| Compound | System | Method | Remark | Result |
|---|---|---|---|---|
| amorphous InGaZnO4 with a surface OH density of 6.9 nm⁻² | S atom (bonded to H and C, and to Ga of the surface; donating an H bond to O) of intact adsorbed EtSH, coverage 0.86 × 10¹⁴ cm⁻² | r²SCAN ΔSCF on r²SCAN+rVV10 geometries | its lab check passed, but had no case like this; one small patch, and a learned potential made the glass; the surface is metastable, as it has a lower form | BE(S 2p3/2) relative to E_vac of the surface prior to adsorption (single-line experimental calibration) 168.48 eV |
| gas-phase reaction Al(N(CH3)2)F2 → AlF2 + N(CH3)2 | - | ωB97M(2)//PBE0-D3(BJ) | not checked against measurements | Δ_rH(298 K) 389.3 kJ mol⁻¹ |
| reaction MoCp2(NH)* → MoCp2* + NH* on Mo/N-terminated β-Mo2N(001) | - | rev-vdW-DF2 | this method missed its lab check; the program warned about an electronic state; the barrier may be far too high, as the path may not begin at the reactant's lowest pose | barrier height from the adsorbed reactant to the transition state 0.63 eV |
| gas-phase reaction Pt(MeCp)(CH3)3 → Pt(MeCp)(CH3) + C2H6 | - | rev-vdW-DF2//PBE0-D3(BJ) | the same calculation in ωB97M-V missed its lab check on main-group barriers | ΔH‡_298 (single step) 183.6 kJ mol⁻¹ |